DFT results

Sc2GaN3 (scandium gallium nitride) (space group Pmmn)
functional: DFT (PBEsol)
θ_D from elastic constants: 703.3 K

InGa2P3 (space group Cmc21), +2.4% biaxial strain in the (100) plane, other dimensions held
functional: PET-MAD-S 1.6 (machine-learned potential)
strain-induced change in total energy: 13.82 meV per atom
⟨σ_∥⟩ (tension positive): 3.999 GPa

In2Al2AsBi3 (space group P3m1), on the lattice of In2Al2AsSb3
functional: PET-MAD-S 1.6+D3(BJ) (machine-learned potential)
remark: without LO-TO splitting
highest Γ-point phonon frequency: 376 cm⁻¹

Ge3Si2C3 (space group Fmm2)
functional: BEEF-vdW
enthalpy of formation: 0.33 eV per atom

RhPdAs (rhodium palladium arsenide) (space group P4/nmm)
functional: HISS
incompressibility: 177 GPa

YLuPdZnO6 (space group R3)
functional: BEEF-vdW
enthalpy of formation: -2.15 eV per atom

ordered Ba2Mg0.5Cd0.5Bi2 (space group Cm)
functional: AM05
remark: doubtful: it includes the strain energy of another functional's geometry
energy relative to the composition-weighted average of Ba2MgBi2 and Ba2CdBi2 in their Cmc21 forms: 0.197 meV per atom

Al6P2AsSb3 (space group P3m1), +3% biaxial strain in the (11-20) plane
functional: vdW-DF3-opt2
remark: doubtful: the gap is so narrow that the bands may be crossed or inverted
calculated bandgap energy: 0.06 eV

RbMg3ZnPAs2 (space group Pmm2)
functional: hybrid DFT (HSE06)
calculated bandgap energy: 1.81 eV

MoIr4Al5 intermetallic (space group P4/mmm)
functional: DFT-LDA
remark: doubtful: it includes the strain energy of another functional's geometry
enthalpy of formation: -0.81 eV per atom

Rb2NaScCl6 (rubidium sodium scandium chloride) (space group Fm-3m), constrained to the Rb2NaAlCl6 lattice
functional: evGW0@r²SCAN
calculated bandgap energy: 8.11 eV

Hg2MnZnS2Se2 (space group P1), biaxially strained by +3% in the (001) plane, cell otherwise fixed
functional: hybrid DFT (HSE06)
net magnetization: 0.00 μB per atom

ordered Cd0.5Zn0.5Te (space group P-4m2)
functional: hybrid DFT (HSE06)
calculated min. direct gap: 1.746 eV

ScHfN2 (scandium hafnium nitride) (space group P6_3/mmc)
functional: SCAN
calculated bandgap energy: 0.00 eV

B2 AuMg (space group Pm-3m)
functional: DFT (PBEsol)
average DOS within approximately ±0.2 eV of the Fermi level: 0.281 states/eV per atom
mean magnitude of the group velocity on the Fermi surface: 13.42 10⁵ m/s

LiMgPtSb (lithium magnesium platinum antimonide) (space group F-43m)
functional: DFT (PBEsol)
average volume per atom: 16.8 Å^3/atom

ReFeB2 (rhenium iron boride) (space group Amm2), constrained to the MnFeB2 lattice
functional: hybrid DFT (HSE06)
net magnetization: 0.69 μB per atom

LaZn4Ag2 intermetallic (space group I4/mmm)
functional: DFT (PBEsol)
remark: without LO-TO splitting
highest Γ-point phonon frequency: 230 cm⁻¹

Zr4C3N (space group Pm-3m), constrained to the Ti4C3N lattice
functional: DFT (r2SCAN)
intrinsic resistivity at 300 K: 8.4 uOhm cm

FrKBr2 (francium potassium bromide) (space group R-3m)
functional: PET-MAD-S 1.6 (machine-learned potential)
minimum optical phonon frequency ω_min at the Γ point (imaginary modes negative): 31.80 cm⁻¹

CaMgZn2Al (space group I-4m2)
functional: DFT-LDA
average DOS within approximately ±0.2 eV of the Fermi level: 0.506 states/eV per atom

MoRh intermetallic (space group P2_1/m), constrained to the TaRh lattice
functional: DFT (r2SCAN)
average DOS within approximately ±0.2 eV of the Fermi level: 0.896 states/eV per atom
mean magnitude of the group velocity on the Fermi surface: 4.309 10⁵ m/s
orientationally averaged unscreened plasma frequency: 6.049 eV
⟨ρλ⟩ (orientational average): 7.248 10⁻¹⁶ Ω m²

Y2CuAu intermetallic (space group Fm-3m)
functional: HISS
average volume per atom: 22.4 Å^3/atom

ZrSe (space group P63/mmc)
functional: optB88-vdW
average DOS within approximately ±0.2 eV of the Fermi level: 0.406 states/eV per atom